DFT results

Calculations on CdNaRbO₂ in #15 with r²SCAN+rVV10 yield an elongation of the crystal's equilibrium form of 1.09, an equilibrium crystal shape (ECS) flatness of 1.06, a surface area fraction of the dominant form on the equilibrium crystal shape of 33 %, an area-weighted mean surface energy from the Wulff construction of 0.61 J/m2, a 5 nm particle formation energy of -1.261 eV/atom and an equilibrium morphology sphericity of 0.93. With r²SCAN+U+rVV10, we obtain for Sr2NiUO6 in P21/c (remark: the magnetic order is undecided) a maximum atomic magnetic moment μ_max of 1.69 μ_B, a μ_0M of 0.00 T and an E(lowest non-FM order) − E(FM) of 0.0 meV per magnetic atom.